Computed values

When an In atom (with a share of the trapped electrons; neighbours O at 2.09, 2.11, 2.18 and 2.39 Å; nearest metal In at 2.68 Å; 4.05 Å from the defect) at interstitial H (charge -1; as a hydroxyl; nearest metals Ga at 2.5 Å, Zn at 2.7 Å, In at 3.0 Å, In at 3.2 Å and Zn at 3.6 Å) in InGaZnO4 in the amorphous state is calculated with LAK ΔSCF on r²SCAN geometries (remark: not checked against measurements; a learned potential made the glass; metals trap two of the electrons, and in HSE06 such forms are almost never as stable as charge +1; includes a lasting rearrangement of the glass; without the cell's charged background, about 0.2 eV higher per unit of positive charge), the indium 3d core-level binding energy minus its mean value in the film without defects is -0.34 eV.